[PBEsol] Ir3Rh in I4/mmm, (100) surface, 7.6 Å film: mean density of states in a window of roughly ±0.2 eV centred on EF = 1.575 states/eV per atom
[r2SCAN] PdNiSi2(010) surface in P2_1/m, 10.2 Å film: mean density of states in a window of roughly ±0.2 eV centred on EF = 0.352 states/eV per atom
[PBE] Nb3VC2N2(11-20) surface in P-6m2, 5.4 Å film: mean density of states in a window of roughly ±0.2 eV centred on EF = 0.449 states/eV per atom
[WC] ZrN in P63/mmc, (10-10) surface, 5.5 Å film: mean density of states in a window of roughly ±0.2 eV centred on EF = 0.383 states/eV per atom
[r2SCAN] WReS3Te in P2_1/m, 2D form, 1 layer: mean density of states in a window of roughly ±0.2 eV centred on EF = 0.422 states/eV per atom
[r2SCAN] C11b NbSi2(001) surface, 4.1 Å film: mean density of states in a window of roughly ±0.2 eV centred on EF = 0.635 states/eV per atom
[PBE] zincblende NbN(110) surface, 8.4 Å film: mean density of states in a window of roughly ±0.2 eV centred on EF = 0.625 states/eV per atom
[PBEsol] rutile VO2 in P4_2/mnm (remark: doubtful): mean density of states in a window of roughly ±0.2 eV centred on EF = 0.794 states/eV per atom
[PBE] Cu3Au-type Ni3Mn(111) surface, 6.1 Å film: mean density of states in a window of roughly ±0.2 eV centred on EF = 1.260 states/eV per atom, DOS spin polarization near EF = -31.77 %, largest atomic spin magnetic moment = 3.479 μ_B
[RPBE] TiNbRu2(110) surface in P4/mmm, 6.5 Å film: mean density of states in a window of roughly ±0.2 eV centred on EF = 0.775 states/eV per atom
[PBEsol] rocksalt ZrC(001) surface in Fm-3m, 14.0 Å film: mean density of states in a window of roughly ±0.2 eV centred on EF = 0.133 states/eV per atom
[revPBE] B27-TiB(001) surface, 9.1 Å film: mean density of states in a window of roughly ±0.2 eV centred on EF = 0.709 states/eV per atom
[PBE] VMoAs2 in P-3m1, (10-10) surface, 8.6 Å film: mean density of states in a window of roughly ±0.2 eV centred on EF = 0.955 states/eV per atom
[PBEsol] PtNiGe2(010) surface in Pmc2_1, 6.0 Å film: mean density of states in a window of roughly ±0.2 eV centred on EF = 0.606 states/eV per atom
[AM05] MnP-type PdGe in Pnma: mean density of states in a window of roughly ±0.2 eV centred on EF = 0.238 states/eV per atom
[PBE] TiSi(010) surface in Cmmm, 6.3 Å film: mean density of states in a window of roughly ±0.2 eV centred on EF = 0.753 states/eV per atom
[PBEsol] HfTi3 in Imm2, (100) surface, 4.5 Å film: mean density of states in a window of roughly ±0.2 eV centred on EF = 1.750 states/eV per atom
[WC] Ag, (0001)-cut slab, about 14 Å thick, with In for the outermost Ag: mean density of states in a window of roughly ±0.2 eV centred on EF = 0.331 states/eV per atom
[PBEsol] fct FePt(110) surface, 5.7 Å film: mean density of states in a window of roughly ±0.2 eV centred on EF = 1.015 states/eV per atom, largest atomic spin magnetic moment = 3.114 μ_B
[PBEsol] Mn3Sn(0001) surface in P6_3/mmc, 8.5 Å film: mean density of states in a window of roughly ±0.2 eV centred on EF = 1.127 states/eV per atom, DOS spin polarization near EF = -5.08 %, largest atomic spin magnetic moment = 2.700 μ_B
[r2SCAN] VCoSi(010) surface in Pnma, 7.0 Å film: mean density of states in a window of roughly ±0.2 eV centred on EF = 1.098 states/eV per atom
[rev-vdW-DF2] PdTaNbS6 in Cm, sheet, 2 layers: mean density of states in a window of roughly ±0.2 eV centred on EF = 0.163 states/eV per atom
[PBEsol] B82-Zr2Al(11-20) surface in P6_3/mmc, 9.7 Å film: mean density of states in a window of roughly ±0.2 eV centred on EF = 1.177 states/eV per atom
[optB86b-vdW] TiNbN2 in I41/amd: mean density of states in a window of roughly ±0.2 eV centred on EF = 0.462 states/eV per atom
[PBE] PtCuAl4 in I422: mean density of states in a window of roughly ±0.2 eV centred on EF = 0.388 states/eV per atom
[PBE] MnP-type IrSi(001) surface in Pnma, 12.6 Å film: mean density of states in a window of roughly ±0.2 eV centred on EF = 0.478 states/eV per atom
[PBE] PdCu5 in C2/m: mean density of states in a window of roughly ±0.2 eV centred on EF = 0.306 states/eV per atom
[PBE] TaWSi4 in Cmmm: mean density of states in a window of roughly ±0.2 eV centred on EF = 0.228 states/eV per atom
[PBEsol] Rh3Te4 in C2/m, (001) surface, 5.9 Å film: mean density of states in a window of roughly ±0.2 eV centred on EF = 0.868 states/eV per atom
[PW91] fcc Fe(001) surface, 3.5 Å film (remark: not the ground state): mean density of states in a window of roughly ±0.2 eV centred on EF = 0.944 states/eV per atom, DOS spin polarization near EF = -54.67 %, largest atomic spin magnetic moment = 2.754 μ_B
[PBE] InBi, (100)-cut slab, about 7 Å thick, with Sb for the outermost Bi: mean density of states in a window of roughly ±0.2 eV centred on EF = 0.587 states/eV per atom
[PBEsol] WMn2B4(010) surface in Immm, 7.7 Å film: mean density of states in a window of roughly ±0.2 eV centred on EF = 0.467 states/eV per atom, DOS spin polarization near EF = 1.84 %, largest atomic spin magnetic moment = 3.170 μ_B